- SiH2I on Si-terminated IrSi(011) (cell axes b < a < c) pre-covered with 7.6 Si/nm², 1.57 nm² cell: optB88-vdW//rev-vdW-DF2 (remark: the same calculation in rev-vdW-DF2 missed its lab check on clean surfaces; an adsorbed state may be short-lived) change in adsorption energy from the clean surface (positive if weaker) 0.80 eV
- tetragonal ZrSiO4 in I41/amd, Y–Y complex (Y_Zr–Y_Zr), charge -1, spin 1/2, about Cs symmetry, nucleus: Y with 8 O at 2.22 to 2.47 Å, part of the defect, 2.47 Å from the atom with the most spin: DD-PBE0 on HSE06 geometries net spin on the atom (in its Voronoi cell) -0.005 electrons
- cubic ordered AlSb0.125As0.875 in F-43m, Er substituting for Al (Er_Al), an ordered alloy, on the 16e site with 4 As neighbours at a mean 2.48 Å: r2SCAN with HSE06 band edges only stable charge 0.00 e
- bare W(110), O atom (bonded to C, and to W of the surface) of intact adsorbed RuCpEt(CO)2, coverage 0.88 per nm²: r2SCAN+rVV10 bond length O-C 1.28 Å, bond length O-W (to the surface) 2.15 Å, height above the adsorbate-free surface's top heavy atom 2.2 Å
- α-cristobalite SiO2(101) slab with 4.9 single Si–OH groups per square nanometer of surface, reaction O-SiH3* + MeNH2 → O-SiH2(NHMe)* + H2 (co-reactant's ligand exchange; following O-H* + SiH3(NiPr2) → O-SiH3* + HNiPr2; the grafted Si is bonded to one O of the surface), 1.63 nm² cell: transition-state theory on r2SCAN+rVV10 (remark: this method missed its lab check on barriers; a higher saddle may lie on the way) log10 of the rate of crossing the barrier in s⁻¹ (from the gas at 1 Torr, per free site, 200 °C) -4.3, log10 of the rate of crossing the barrier in s⁻¹ (from the gas at 1 Torr, per free site, 300 °C) -3.6, log10 of the rate of crossing the barrier in s⁻¹ (from the gas at 1 Torr, per free site, 400 °C) -3.2, log10 of the rate constant of crossing the barrier in s⁻¹ (from the adsorbed state, 100 °C) -5.4, log10 of the rate constant of crossing the barrier in s⁻¹ (from the adsorbed state, 200 °C) -2.2, log10 of the rate constant of crossing the barrier in s⁻¹ (from the adsorbed state, 300 °C) -0.1
- step Ru(acac)3* → Ru(CH3C(O)CHC(CH2)O)(acac)2* + H* on an Ru(10-15) slab carrying 8.9 preadsorbed H per nm², 1.69 nm² cell, acac: acetylacetonate: RPBE//rev-vdW-DF2 (remark: the reactant is unbound in this method, so this means little) activation barrier from the adsorbed reactant 0.12 eV
- diffusion of the pair of substitutional C and a vacancy on Si sites along the (011) twin boundary in MnP-type NiSi: DFT (PBEsol) (remark: not checked against measurements) segregation energy from the same defect in bulk NiSi (negative if bound) -0.75 eV
- hexagonal BN, vacancy on the N sublattice (V_N), net spin 0 μB at charge +1 and 1 μB at charge 0: HISS (remark: such values missed their lab check) vertical emission energy if radiative (electron capture at charge +1) 1.68 eV, vertical photoionization energy (electron release from charge 0) 3.50 eV, vertical emission energy if radiative (hole capture at charge 0) 2.76 eV, vertical photoionization energy (hole release from charge +1) 4.58 eV
- amorphous indium gallium zinc oxide with an atomic ratio of In:Ga:Zn = 3:1:1, O atom (bonded to 3 In and 1 Ga; to 2 In and 1 Ga without the defect; 2.93 Å from the defect) at an O vacancy holding one H (charge +1; as H on metal; the missing O was bonded to 2 In, 1 Ga and 1 Zn; nearest metals Ga at 1.7 Å, In at 2.2 Å, In at 2.3 Å, Zn at 2.7 Å and Ga at 3.2 Å): HSE06 on r2SCAN geometries (remark: such values missed their lab check; a learned potential made the glass; includes a lasting rearrangement of the glass) quadrupole coupling C_Q of ¹⁷O 3.70 MHz
- amorphous In-Zn oxide (In:Zn = 2:1), O atom (bonded to 3 In and 1 Zn; 3.66 Å from the defect) at an O vacancy holding one H (charge +1; as H on metal; the missing O was bonded to 3 In and 1 Zn; nearest metals In at 2.0 Å, Zn at 2.2 Å, In at 2.2 Å, In at 2.7 Å and Zn at 3.3 Å): LAK on r2SCAN geometries (remark: such values missed their lab check; a learned potential made the glass) quadrupole coupling C_Q of ¹⁷O -1.80 MHz
- gas-phase reaction Hf(MeCp)2(CH3)2 + SiH3OSiOSiH3 → Hf(Si(CH3)(OSiH3)2)(MeCp)2(CH3), second reactant: a molecular model of a twofold Si, which is a silylene; surface modeled: silica: PW6B95-D3(BJ)//ωB97X-D3(BJ) (remark: not checked against measurements) activation enthalpy at 298 K (from separated reactants, singlet path) -32.3 kJ/mol
- amorphous In-Ga-O with In:Ga = 1:1, O atom (neighbours Ga at 1.89 Å (which has 4 O), In at 2.09 Å (5 O), In at 2.22 Å (5 O), In at 2.30 Å (5 O); 2.52 Å from the defect) at an O vacancy holding one H (charge -1; as H on metal; the missing O was bonded to 1 In and 2 Ga; nearest metals Ga at 1.6 Å, Ga at 1.6 Å, In at 2.3 Å, In at 3.4 Å and Ga at 3.6 Å): LAK ΔSCF on r2SCAN geometries (remark: not checked against measurements; a learned potential made the glass; metals trap two of the electrons, and in HSE06 such forms are almost never as stable as charge +1; without the cell's charged background, about 0.2 eV higher per unit of positive charge) core-level O 1s binding-energy shift (relative to its element's mean in the defect-free film) 0.21 eV
- amorphous In-Zn-O with In:Zn = 1:2, O atom (bonded to 2 In and 2 Zn; 3.31 Å from the defect) at an O vacancy (charge +2; the missing O was bonded to 3 Zn; nearest metals Zn at 2.1 Å, Zn at 2.2 Å, Zn at 2.8 Å, Zn at 2.8 Å and Zn at 3.2 Å): HSE06 on r2SCAN geometries (remark: such values missed their lab check; a learned potential made the glass) quadrupole coupling C_Q of ¹⁷O -2.05 MHz
- (100)-oriented orthorhombic Hf0.5Zr0.5O2 on amorphous SiO2, Si atom (bonded to 4 O at 1.53 to 1.78 Å; 2.6 Å from the defect's centre; 3.3 Å into the amorphous SiO2 from the interface) at an O vacancy (charge +2; 3.0 Å into the amorphous SiO2 from the interface) in a stack: HSE06 ΔSCF (remark: atoms' shifts narrowly missed their lab check; one small model of the interface; the alloy is an ordered stand-in; the frozen core made Si's shifts 12% too large in test molecules) core-level Si 2p binding-energy shift (relative to the mean line inside the amorphous SiO2 without the defect) 1.89 eV
- two-Al-backed O dangling-bond trap near the amorphous Al2O3/single-layer WSe2 interface, 1.3 Å into the amorphous Al2O3 from interface 1, total charge 0, reaction: O-H → bare O + H on a nearby anion: r2SCAN+rVV10 (remark: one path at one site in one model; may include a change elsewhere in the stack; only H's modes are counted; not checked against measurements) zero-point correction to the forward barrier (with hydrogen) -0.145 eV, zero-point correction to the forward barrier (with deuterium) -0.103 eV, zero-point correction to the reverse barrier (with hydrogen) -0.146 eV, zero-point correction to the reverse barrier (with deuterium) -0.103 eV, zero-point correction to the reaction energy (with hydrogen) 0.001 eV, zero-point correction to the reaction energy (with deuterium) 0.001 eV
- Co(CH2CHCH2)(CO)3 adsorbed on Si-terminated CoSi2(111) precovered with 6.1 I per nm², 1.49 nm² cell: optB88-vdW//rev-vdW-DF2 (remark: the same calculation in rev-vdW-DF2 missed its lab check on clean surfaces; the search may have missed a lower arrangement of the layer) adsorption energy (negative if bound) -0.60 eV, change in adsorption energy from the clean surface (positive if weaker) 0.09 eV
- *HCHO → *CH2 + *O on C6H6*-precovered Mo(110), 1.7 C6H6* nm⁻², 1.75 nm² cell: harmonic transition-state theory on rev-vdW-DF2 (remark: this method missed its lab check on clean surfaces' barriers) log10 of the forward rate constant in s⁻¹ (200 °C) 8.8, log10 of the forward rate constant in s⁻¹ (300 °C) 9.6, log10 of the forward rate constant in s⁻¹ (400 °C) 10.2, log10 of the backward rate constant in s⁻¹ (300 °C, per site at unit coverages) -5.4
- amorphous indium gallium zinc oxide with an atomic ratio of In:Ga:Zn = 1:4:1, O atom (bonded to 2 Ga and 1 Zn; 1.97 Å from the defect) at an O vacancy holding two H (charge +2; as one H on metal and a hydroxyl; the missing O was bonded to 2 Ga and 1 Zn; nearest metals Ga at 1.9 Å, Ga at 2.2 Å, Zn at 2.6 Å, Ga at 3.0 Å and Ga at 3.6 Å): r2SCAN meta-GGA (remark: such values missed their lab check; a learned potential made the glass) quadrupole coupling C_Q of ¹⁷O 4.61 MHz, field-gradient asymmetry η 0.41
- vacancy on the Ga site near the interface of Al2O3 and As-terminated In0.5Ga0.5As (001), 8.3 Å into the In0.5Ga0.5As from interface 1, the upper As-terminated (001) face of In0.5Ga0.5As against Al2O3, at a site bonded to 4 As, Fermi level at the VBM of In0.5Ga0.5As, against α-Ga: r2SCAN meta-GGA (remark: one site in one model; not converged with the cell's size; not checked against measurements) formation energy (charge -2) 3.68 eV
- GaAs, Si–Si complex (Si_As–Si_As), in its lowest form at each charge: HSE06 hybrid DFT (remark: the pair may not be bound) transition level above valence band (-1/-2) 0.34 eV, pressure coefficient of the transition level's height above the valence band (-1/-2) 6 meV/GPa, pressure coefficient of the transition level's depth below the conduction band (-1/-2) 111 meV/GPa
- MoH2Cp2 adsorbed on Mo/Si-terminated tetragonal MoSi2(110): RPBE//rev-vdW-DF2 (remark: the same calculation in rev-vdW-DF2 missed its lab check on binding energies) harmonic free energy of adsorption at 10 Pa (200 °C) 0.48 eV, harmonic free energy of adsorption at 10 Pa (300 °C) 0.75 eV, harmonic free energy of adsorption at 10 Pa (400 °C) 1.02 eV
- overall reaction Ti(C6H6)2(g) + 2 SiH3CH3(g) = TiSi2(s) + 2 C6H6(g) + 2 H2(g) + 2 CH4(g): CCSD(T) with measured sublimation enthalpies and rev-vdW-DF2's formation energy of the solid reaction enthalpy at 298 K -2.43 eV
- monoclinic ZrO2 in P21/c, C on O's site next to Ta on Zr's site, charge -1, on the O site with 4 Zr at 2.15 to 2.27 Å, atom: O with 2 Zr at 2.03 to 2.05 Å and 1 Ta at 2.24 Å, 2.2 Å from the defect: r2SCAN ΔSCF (remark: such values missed their lab check) core-level O 1s binding-energy shift (relative to the same site in the perfect crystal) -0.27 eV, core-level O 1s binding-energy shift (relative to the mean over O's sites in the perfect crystal) -0.49 eV, initial-state part of the O 1s shift (relative to the same site in the perfect crystal) -0.19 eV, final-state (screening) part of the O 1s shift (relative to the same site in the perfect crystal) -0.08 eV
- hexagonal ZnO in P63mc, substitutional Na on the Zn site at a perfect basal ⟨a⟩ screw dislocation, Burgers vector 1/3⟨11-20⟩, line along ⟨11-20⟩, core structure: shuffle set, in the middle of a six-membered ring, one defect per 12.9 Å of line: HSE06 on r2SCAN geometries (remark: the same calculation in r2SCAN missed its lab check in Si) binding energy to the dislocation (positive if they attract, Fermi level 0.03 eV above the valence band) 0.61 eV, binding energy to the dislocation (positive if they attract, Fermi level 2.46 eV above the valence band) 0.61 eV